Within optB88-vdW on rev-vdW-DF2 geometries, an ordered monolayer of the thiol C6H5F9S (R-SH → RS* + ½ H2, R = 1H,1H,2H,2H-perfluorohexyl) on clean W(110) single-crystal surface (3.54 molecules per square nanometre, with 1 in the computational cell) (remark: not checked against measurements) is found to have an energy change per molecule on reaction of the gas with the uncoated surface (negative if energy is released) of -2.91 eV.

An ordered monolayer of the sulfonic acid C18H38O3S (R-SO3H → RSO3* + ½ H2, R = octadecyl) on clean Cu(100) single-crystal surface (4.51 molecules per square nanometre, with 2 in the computational cell) was studied in rev-vdW-DF2 (remark: not checked against measurements), where its energy change per molecule on reaction of the gas with the uncoated surface (negative if energy is released) equals -2.83 eV, its area-normalised energy of reaction between the uncoated substrate and the vapour (negative when exothermic) equals -12.8 eV/nm² and its substrate work function before coating equals 4.81 eV.

An ordered monolayer of the phosphonic acid C18H39O3P (R-PO(OH)2 → RPO3H* + H*, R = octadecyl, H* on a surface anion) on bare (0001) surface of α-Al2O3 (2.56 molecules per square nanometre, with 1 in the computational cell) was studied in optB88-vdW on rev-vdW-DF2 geometries (remark: not checked against measurements; protons moved, so the layer isn't quite the equation's product; includes a rearrangement of the surface), where its energy change per molecule on reaction of the gas with the uncoated surface (negative if energy is released) equals -6.39 eV.

An ordered monolayer of the carboxylic acid C11H5F17O2 (R-COOH → RCOO* + ½ H2, R = 1H,1H,2H,2H-perfluorodecyl) on clean Ru(0001) single-crystal surface (2.27 molecules per square nanometre, with 1 in the computational cell) was studied in rev-vdW-DF2 (remark: not checked against measurements), where its energy change per molecule on reaction of the gas with the uncoated surface (negative if energy is released) equals -1.83 eV, its area-normalised energy of reaction between the uncoated substrate and the vapour (negative when exothermic) equals -4.1 eV/nm² and its substrate work function before coating equals 5.34 eV.

Within optB88-vdW on rev-vdW-DF2 geometries, an ordered monolayer of the carboxylic acid C11H5F17O2 (R-COOH → RCOO* + H*, R = 1H,1H,2H,2H-perfluorodecyl, H* on a surface anion) on bare (001)-oriented monoclinic HfO2 surface (2.53 molecules per square nanometre, with 2 in the computational cell) (remark: not checked against measurements; includes a rearrangement of the surface) is found to have an energy change per molecule on reaction of the gas with the uncoated surface (negative if energy is released) of -3.80 eV.

Within BEEF-vdW on rev-vdW-DF2 geometries, an ordered monolayer of the carboxylic acid C11H5F17O2 (R-COOH → RCOO* + ½ H2, R = 1H,1H,2H,2H-perfluorodecyl) on clean Mo(110) single-crystal surface (2.38 molecules per square nanometre, with 1 in the computational cell) (remark: not checked against measurements; a carboxylate has bent over, and binds through its carbon too) is found to have an energy change per molecule on reaction of the gas with the uncoated surface (negative if energy is released) of -2.67 eV.

Within BEEF-vdW on rev-vdW-DF2 geometries, an ordered monolayer of the sulfonic acid C4H10O3S (R-SO3H → RSO3* + H*, R = butyl, H* on a surface anion) on bare anatase TiO2(101) (3.45 molecules per nm², 2 per cell) (remark: not checked against measurements) is found to have an energy change per molecule on reaction of the gas with the uncoated surface (negative if energy is released) of -1.65 eV.

Within r2SCAN+rVV10 on rev-vdW-DF2 geometries, an ordered monolayer of the alkyne C6H10 (R-C≡CH → RCC* + ½ H2, R = butyl) on clean Co(0001) single-crystal surface (5.44 molecules per square nanometre, with 2 in the computational cell) (remark: not checked against measurements) is found to have an energy change per molecule on reaction of the gas with the uncoated surface (negative if energy is released) of -2.13 eV and a substrate work function before coating of 5.11 eV.